Simulation summary

HSE06 on r2SCAN geometries gives an O atom (bonded to 2 Ga and 1 Zn; 2.56 Å from the defect) at an O vacancy holding one H (charge -1; as H on metal; the missing O was bonded to 1 Ga and 2 Zn; nearest metals Zn at 1.3 Å, Zn at 1.6 Å, Ga at 1.7 Å, In at 3.1 Å and Zn at 3.5 Å) in amorphous InGaZnO4 of low density (5.24 g/cm³) (remark: such values missed their lab check; a learned potential made the glass; metals trap two of the electrons, and in HSE06 such forms are almost never as stable as charge +1) a quadrupole coupling C_Q of ¹⁷O of 5.53 MHz.